Task: estimate the rev-vdW-DF2 result for SiHF3* → SiF3* + H* on Mo(110) (remark: this method missed its lab check; it probably has a faster way to split; no saddle, as the path falls straight to the products).
Answer: energy of the highest point on the proposed path relative to the adsorbed reactant 0.00 eV and E_max(proposed path) − E(gas-phase reactant) -0.22 eV

Task: estimate the RPBE//rev-vdW-DF2 result for Al(CH3)3* → Al(CH3)2* + CH3* on Al-terminated Al3Ti(110) (remark: no saddle, as the path falls straight to the products; further bonds break past the saddle; the top lies below the separated reactants or products).
Answer: energy of the highest point on the proposed path relative to the adsorbed reactant -0.06 eV and E_max(proposed path) − E(gas-phase reactant) -0.11 eV

Q: What does rev-vdW-DF2 give for Al(CH3)3Br* → Al(CH3)3* + Br* on W(110) (remark: this method missed its lab check; a bond is so stretched that an adsorbate may be little more than its pieces; no saddle, as the path falls straight to the products; further bonds break past the saddle)?
A: The energy of the highest point on the proposed path relative to the adsorbed reactant is 0.14 eV.

Task: estimate the optB88-vdW//rev-vdW-DF2 result for the elementary step Al(CH3)Cl2* + * → AlCl2* + CH3* on Ru(0001) (remark: the same calculation in rev-vdW-DF2 missed its lab check; a bond is so stretched that an adsorbate may be little more than its pieces; no saddle, as the path falls straight to the products).
Answer: energy of the highest point on the proposed path relative to the adsorbed reactant 0.23 eV

Q: What does r2SCAN+rVV10//rev-vdW-DF2 give for the elementary step CHCCCHCHC* → CCHCHC* + CHC* on Ir(211) at an O precoverage of 5.5 nm⁻² (1.09 nm² cell) (remark: the same calculation in rev-vdW-DF2 missed its lab check on clean surfaces' barriers; the barrier may be far too high, as the top wasn't joined to the reactant; no saddle, as the path falls straight to the products)?
A: The energy of the highest point on the proposed path relative to the adsorbed reactant is 1.23 eV and the energy of the highest point on the proposed reaction path with respect to the isolated adsorbed products is 2.07 eV.

Q: What does RPBE//rev-vdW-DF2 give for the surface reaction NiF2* → NiF* + F* on the Ni-terminated δ-Ni2Si(100) surface (axes b < a < c) (remark: a pose with a barely broken bond is lower; no saddle, as the path falls straight to the products)?
A: The energy of the highest point on the proposed path relative to the adsorbed reactant is 0.01 eV.

Task: estimate the rev-vdW-DF2 result for the reaction SiClI2* → SiI2* + Cl* on Si/Ti-terminated C54-TiSi2(131) (axes a < b < c) (remark: this method missed its lab check; no saddle, and the path may rise further).
Answer: energy of the highest point on the proposed path relative to the adsorbed reactant 0.07 eV

Task: estimate the optB88-vdW//rev-vdW-DF2 result for Al(CH3)F2(a) → AlF2(a) + CH3(a), CoAl(110), Al/Co termination (remark: the same calculation in rev-vdW-DF2 missed its lab check; no saddle, as the path falls straight to the products).
Answer: energy of the highest point on the proposed path relative to the adsorbed reactant 0.29 eV and E_max(proposed path) − E(gas-phase reactant) -1.46 eV

Task: estimate the rev-vdW-DF2 result for SiH3SiH2* → SiH3* + SiH2* on Si-terminated CoSi2(111) (remark: this method missed its lab check; a bond is so stretched that an adsorbate may be little more than its pieces; no saddle was found on the path).
Answer: energy of the highest point on the proposed path relative to the adsorbed reactant 0.05 eV

Q: What does rev-vdW-DF2 give for dissociation of adsorbed Ti(CH3)Cl2 into adsorbed Ti(CH3)Cl and an adsorbed Cl atom on Al-terminated γ-TiAl(110) (remark: this method missed its lab check; no saddle was found on the path)?
A: The energy of the highest point on the proposed path relative to the adsorbed reactant is 0.39 eV.

Task: estimate the optB88-vdW//rev-vdW-DF2 result for the reaction Al(C2H5)3* → Al(C2H5)2* + C2H5* on Al-terminated θ-CuAl2(001) precovered with 15.7 Al per nm² (1.46 nm² cell) (remark: the same calculation in rev-vdW-DF2 missed its lab check on clean surfaces' barriers; the surface itself rearranges; no saddle, as the path falls straight to the products).
Answer: energy of the highest point on the proposed path relative to the adsorbed reactant 0.09 eV and E_max(proposed path) − E(gas-phase reactant) -1.15 eV

Task: estimate the optB88-vdW//rev-vdW-DF2 result for the reaction Al(C2H5)3* → Al(C2H5)2* + C2H5* on Al-terminated RuAl(100) precovered with 14.9 Al per nm² (1.07 nm² cell) (remark: the same calculation in rev-vdW-DF2 missed its lab check on clean surfaces' barriers; an adsorbed state may be short-lived; the layer is metastable; no saddle, as the path falls straight to the products; the top lies below the separated reactants or products).
Answer: energy of the highest point on the proposed path relative to the adsorbed reactant -0.04 eV